Computed values

r2SCAN+rVV10 gives barium scandium antimonide (Ba3ScSb3) [No. 14] a barium 5p occupation number per atom of 6.0, a VBM-referenced center of mass of the occupied Ba 5p partial DOS of -13.26 eV, a scandium 3d occupation number per atom of 1.8, a VBM-referenced center of mass of the occupied Sc 3d partial DOS of -1.01 eV, an antimony 5s occupation number per atom of 1.7 and a VBM-referenced center of mass of the occupied Sb 5s partial DOS of -7.82 eV.
r2SCAN+rVV10 gives rubidium cadmium tin chloride (Rb4Cd3SnCl12) [No. 229] a heat of formation of -1.76 eV per atom.